First-principles data

fragmentation of surface-bound Mo(NH)F5 into surface-bound MoF5 and NH on the (001) face of beta-Mo2N terminated by molybdenum and nitrogen | optB88-vdW//rev-vdW-DF2 (remark: this method puts whole depositions too far uphill) | ΔrE for separately adsorbed species: -1.90 eV
the reaction CHNH* → CH* + NH* on Ni/Si-terminated NiSi(111) | rev-vdW-DF2 (remark: this method missed its lab check) | activation barrier relative to the adsorbed reactant: 1.04 eV
In2O3 (amorphous), O atom (bonded to 4 In; 2.56 Å from the defect) at an O vacancy holding two H (charge +2; as one H on metal and a hydroxyl; the missing O was bonded to 4 In; nearest metals In at 2.1 Å, In at 2.5 Å, In at 2.8 Å, In at 2.9 Å and In at 3.5 Å) | LAK on r²SCAN geometries (remark: such values missed their lab check; a learned potential made the glass) | C_Q (e²qQ/h) of ¹⁷O: 3.28 MHz
gaseous Si(CH3)3(OCH(CH2N(CH3)2)(CH3)) | PBE0-D3(BJ) | shortest C-H distance: 1.090 Å | maximum C-H bond length: 1.10 Å | shortest C-C distance: 1.510 Å | longest C–C bond distance: 1.52 Å | d(C-O): 1.41 Å | shortest C-N distance: 1.440 Å
perovskite CaTiO3 with 1 Al for Ti and 1 Nb for Ti in 8 formula units, lowest arrangement found, stress-free, space group P-1, pseudocubic axes a ≤ b ≤ c | PBEsol (remark: the same calculation in PBEsol on the r2SCAN+rVV10 structure missed its lab check) | high-frequency dielectric constant along a: 5.87 | high-frequency relative permittivity ε∞ in the b direction: 5.88 | high-frequency dielectric constant along c: 5.87
amorphous 1:1:2 indium-gallium-zinc oxide, H atom (neighbours Ga at 1.65 Å (which has 3 O), Zn at 1.82 Å (3 O), In at 2.22 Å (5 O); nearest O at 2.62 and 2.66 Å) at an O vacancy holding one H (charge -1; as H on metal; the missing O was bonded to 1 In, 1 Ga and 2 Zn; nearest metals Zn at 2.0 Å, Ga at 2.0 Å, In at 2.1 Å, Zn at 2.3 Å and Zn at 3.4 Å) | r2SCAN (remark: such values missed their lab check, which had only other elements; a learned potential made the glass; it may ionize in a larger cell; metals trap two of the electrons, and in HSE06 such forms are almost never as stable as charge +1) | quadrupolar coupling C_Q(²H): 0.061 MHz | quadrupolar asymmetry parameter ηQ: 0.63
one K atom on free-standing pristine hexagonal bilayer SiO2 | HSE06+rVV10 on r²SCAN+rVV10 geometries (remark: not checked against measurements) | through-plane migration barrier across the sheet from the landing site: 1.14 eV
the reaction RhH(PF3)4(g) + 2 SiH2I2(g) → RhSi(s) + SiI4(g) + 4 PF3(g) + 5/2 H2(g) | ωB97M-V with measured sublimation enthalpies and rev-vdW-DF2's formation energy of the solid (remark: this method missed its lab check) | heat of reaction at 298 K (ΔH): -0.21 eV
freestanding (111)-oriented HfO2 thin film 5 cation layers thick, cut from the ferroelectric orthorhombic Pca2_1 phase, polar axis c, with 1 × (O added as a peroxide) on each face per 45 Å² cell | r²SCAN+rVV10 (remark: not checked against measurements) | relative polar displacement (film center/bulk, along P_bulk): 73 % | magnitude of the in-plane cation off-centering relative to the anions at the slab center: 0.212 Å | polar shift of the cation sublattice against the anion sublattice at the slab center, toward the positive face: 0.066 Å
InGaZnO4 quenched into the amorphous state at 270 K ps⁻¹, In atom (neighbours O at 2.17, 2.17, 2.17, 2.26, 2.28 and 2.32 Å; nearest metal Zn at 3.19 Å), defect-free, quenched sample 8 | HSE06 ΔSCF on r²SCAN geometries (remark: not checked against measurements; a learned potential made the glass) | In 3d core-level shift (CLS) from the mean In binding energy in the pristine film: -0.05 eV
bare Cu(111), surface Cu atom (bonded to H and 9 Cu, and to Ge of the adsorbate; 0.1 Å above the adsorbate-free surface's top heavy atom) beside reacted GeH4 (split into GeH3 (on Cu) and H (on Cu)), coverage 1.14 per nm² | r²SCAN ΔSCF on r²SCAN+rVV10 geometries (remark: its lab check passed, but had no case like this; other products may be lower) | Cu 2p3/2 core-level binding energy relative to EF (calibrated against one experimental peak): 932.89 eV | ΔEB(Cu 2p3/2) relative to the substrate line: 0.08 eV | initial-state contribution to the Cu 2p3/2 core-level shift relative to the substrate peak: 0.09 eV | relaxation contribution to the Cu 2p3/2 chemical shift with respect to the substrate peak: -0.01 eV
third transition state in the aqueous oxidation of the Si-Sn bond of SiH2(OH)-SnH3 (a cluster model of SiGeSn) by HO2⁻, 3 further explicit waters, etchant at 1 mol/L, multistep oxidation; at this point: Sn-O forms and O-O breaks | ωB97M-V/SMD//B3LYP-D4 | IAO charge on the central Si atom: 1.37 e | leaving-tin IAO charge: -0.15 e
an O vacancy in amorphous In-Ga-Zn oxide (In:Ga:Zn = 2:1:3), 162-atom sample no. 4, Fermi level at the conduction band minimum, against ½O2 | HSE06 (relaxed in HSE06) (remark: a learned potential made the glass; not checked against measurements; corrected for the glass's own relaxation) | combined formation (lowest) and long-range migration energy, E_f + Eb, in the +2 charge state: 3.11 eV
chlorine substituting for oxygen in amorphous indium gallium zinc oxide (In:Ga:Zn = 1:2:1), at an O site originally bonded to Ga at 1.84 Å, Ga at 1.87 Å, Zn at 2.33 Å, Fermi level at the conduction band minimum, against ½Cl2 and ½O2 | HSE06 (relaxed in HSE06) (remark: a learned potential made the glass; not checked against measurements; one site in one model) | formation energy in charge state +1: 1.19 eV | formation energy in charge state -1: 2.81 eV
otherwise hydrogen-saturated 2×1 silicon (001) surface, band of the Si-Si stretch of SiH2 bonded to Cl and Si (mixed with the motion of the slab's own bonds; one mode per cell) at the reacting site after the step SiH2Cl2(g) → SiH2Cl* + Cl* (at the two atoms of one dimer (bare Si and bare Si)), 2.4 nm² cell | PBEsol (remark: the product may have lower forms) | bond length averaged over the stretching bonds: 2.337 Å
one Sb atom on a substrate-free 1H-NbS2 single layer with an isolated S vacancy in the upper atomic plane of S, at the transition state for passing through | rev-vdW-DF2 | z − z_mid, with z_mid the mid-plane of the sheet: 0.65 Å | Bader effective charge of Sb, positive for electron loss: 0.00 e | atomic moment of antimony by Hirshfeld analysis: 0.00 μ_B | net spin moment: 0 μ_B | shortest Sb-S distance: 2.47 Å | shortest Sb-Nb distance: 2.66 Å
aqueous reaction SiH(SiH3)2-OH + HF (Si–O cleavage, silicon cluster model), 3 further explicit waters, etchant at 1 mol/L, associative path | r²SCAN-D4/SMD//B3LYP-D4 (remark: this method missed its lab check) | Gibbs free energy of association of the separated reactants into the reactant complex at 25 °C: 18.5 kJ/mol | free energy of the adduct intermediate relative to the isolated reactants at 25 °C: 52.7 kJ/mol | free energy of the product complex with respect to the isolated reactants at 25 °C: 12.7 kJ/mol
Al substituted for Ti at the (113) twin boundary in TiSi2 (C54 structure), 1.4 solute atoms per nm², with a the shortest axis and c the longest | r2SCAN (remark: not checked against measurements) | segregation energy relative to the equivalent site in bulk TiSi2 (negative if bound), most stable site: -1.39 eV
the reaction Al(hfac)(CH3)2* → Al(CH3)2* + hfac* on Rh(111), hfac: hexafluoroacetylacetonate | harmonic transition-state theory on RPBE//rev-vdW-DF2 (remark: DFT didn't follow the whole path) | log10 of the reverse rate coefficient in s⁻¹ per surface site at 300 °C, for unit coverages of the reacting species: 10.3 | log10 of the reactive uptake coefficient per gas-surface collision at T = 300 °C: -16.8
rearranged form of amorphous SiO2 with F, one impact of a neutral 5 eV H atom, incident along the normal, on a line that passes 0.56 Å from F 1.4 Å below the top and 0.92 Å from Si 2.3 Å below the top, slab at 0 K | r²SCAN molecular dynamics (remark: one trajectory, not a mean; a learned potential made the glass) | kinetic energy of the remaining atoms at the end of the simulation (108 fs): 0.56 eV | final ΔE_pot (t = 108 fs): 0.76 eV | energy lost to the surrounding solid (modeled as damping) by the end of the simulation at 108 fs: 0.08 eV
free-standing 2H-WSe2 monolayer with an adsorbed Na atom | r²SCAN+rVV10 (remark: depends on the cell's size; a carrier spreads over the cell; not checked against measurements) | neutral defect formation energy referenced to bcc Na: 0.24 eV
amorphous SiBCN with 8% H (modelled as Si28B24N54C8H10), reaction B-N + HF → B-F + H-N of one molecule with one B-N bond, at one 1.44 Å bond picked for a low transition state, with the attacked B bonded to 3 N, and the leaving N to 1 H, 1 B and 1 Si at angles of 116° and 118° to the bond | r²SCAN+rVV10 (remark: this method missed its lab check on reaction energies; the glass is a bond-switching model; this glass's gap and easiest reactions may be those of defects; the attacked bond doesn't fully break) | ΔG of reaction at 25 °C, 1 bar per gas: -0.52 eV | ΔG of reaction at 400 °C, 1 bar per gas: 0.07 eV | ΔG of reaction at 900 °C, 1 bar per gas: 0.85 eV
the gas-phase reaction Hf(OMe)3(SH) → Hf(OMe)3 + SH | PBE0-D3(BJ) | Hf-S internuclear distance to the outgoing ligand in the undissociated reactant: 2.470 Å | Wiberg-Mayer bond order to the leaving group (total): 0.93 | relaxed stretching force constant of the bond being broken: 176 N/m | QTAIM charge of the leaving ligand in the reactant: -0.64 e | De (frozen fragment geometries): 417 kJ/mol
a Si dangling bond (backed by three N) near the interface of Si3N4 on the polar faces of GaN, 1.0 Å into the amorphous Si3N4 from interface 2, the N face, (000-1), of GaN against Si3N4, total charge 0, reaction: Si• + H2 → Si-H + H | r²SCAN+rVV10 (remark: one path at one site in one model; not checked against measurements) | IS energy referenced to the separated reactants, neutral dangling bond and gas-phase H2: 0.00 eV | transition-state energy, ETS, with the bare neutral dangling bond and H2 in the gas phase as the energy zero: 0.56 eV | reaction energy for infinitely separated reactants and products: 0.67 eV
wurtzite GaN containing 8.33 at.% indium relative to total cations, (0001) film at +3% biaxial strain, one quasi-random Ga44In4N48 cell, single domain | r²SCAN+rVV10 (remark: not checked against measurements) | stiffness tensor element c11: 297 GPa | stiffness tensor element c12: 91 GPa | stiffness tensor element c13: 87 GPa | stiffness tensor element c33: 322 GPa | stiffness tensor element c44: 95 GPa
third transition state for Y–O bond cleavage in YCl2(H2O)-OY(OH)2(H2O) (Y2O3 cluster model) by HCl in water, 3 further explicit waters, etchant at 1 mol/L, its parts already together, a path on which the metal first binds the new group; at this point: Y-O breaks | B3LYP-D4/C-PCM | Y(central)–O(leaving) bond length: 3.151 Å | magnitude of the imaginary wavenumber: 111 cm⁻¹
rutile phase of TiO2, (110) film strained 25% of the way to the lattice of RhO2, space group Cmmm | LDA (remark: not checked against measurements) | elastic strain energy relative to the stress-free state: 5.8 meV per formula unit | mean of the two in-plane principal stresses (tension taken as positive): 1.5 GPa | in-plane strain ε∥ applied via the basal lattice parameter (> 0 for tension): -0.68 % | in-plane misfit strain from the c lattice constant (tensile positive): 1.21 %
the reactant complex of the gas-phase protolysis ScCl3 + (CH3)3CNH2 → Sc((CH3)3CNH)Cl2 + HCl, singlet | r²SCAN-D4//ωB97X-D3(BJ) (remark: not checked against measurements) | enthalpy minus the summed enthalpies of the isolated reactants, all at 298 K: -170.3 kJ/mol
atomic hydrogen incorporated interstitially just below the Si-terminated (011) facet of IrSi, axes b < a < c, 1.3 H atoms/nm², most stable site 2.15 to 4.3 Å deep | BEEF-vdW on rescaled rev-vdW-DF2 geometries (remark: the same calculation in rev-vdW-DF2 missed its lab check on pure metals) | dissolution energy of hydrogen (reference: 0.5 H2 gas, negative means exothermic): 0.87 eV | E − E(H on surface): 1.11 eV
2-cation-layer free-standing (001) slab of α-PbO2-structured TiO2 (Pbcn), indexed on a 4.5 × 5.5 × 4.9 Å cell, bare | r²SCAN+rVV10 (remark: not checked against measurements; these methods wrongly put other TiO2 phases below rutile) | bulk energy of the corresponding polymorph with respect to rutile (P42/mnm): -26.6 meV per cation
gas-phase insertion pathway from GeCl4 + SiCl2 to GeCl3SiCl3 | transition-state theory with Eckart tunneling on CCSD(T)//ωB97X-D3(BJ) (remark: the same calculation in ωB97M-V missed its lab check on rates; may be far slower at low pressure; its basis overbinds saddles with such heavy atoms, so the barrier is probably too low) | base-10 logarithm of the limiting high-pressure rate constant k∞ in cm³ molecule⁻¹ s⁻¹ at 100 °C: -20.7 | base-10 logarithm of the limiting high-pressure rate constant k∞ in cm³ molecule⁻¹ s⁻¹ at 200 °C: -19.5 | base-10 logarithm of the limiting high-pressure rate constant k∞ in cm³ molecule⁻¹ s⁻¹ at 300 °C: -18.6 | base-10 logarithm of the limiting high-pressure rate constant k∞ in cm³ molecule⁻¹ s⁻¹ at 400 °C: -18.0
thermal ALD of iridium on Ir(111) by successive exposures to Ir(N,N'-dimethylacetamidinate)(CO)2, O3 and H2, doses: 10 Pa for 2 s then 100 Pa for 10 s then 100 Pa for 10 s, with 5 s purges, Me-amd: N,N'-dimethylacetamidinate | a mean-field microkinetic model on r²SCAN+rVV10//rev-vdW-DF2 (worse than guessing on published processes) (remark: this model missed its lab check; the model has no sink for the precursor's carbon, so any that stays limits growth; unlimited, CVD-like growth from an endless supply of gas, with solid C favoured) | net number of Ir atoms deposited per unit area per cycle at 400 °C: 33 atoms/nm²